Simulation summary

## tetragonal Au2InGaTe4 in I-42m
r²SCAN+rVV10 results
Fermi-level DOS including spin-orbit effects: 0.03 per eV per atom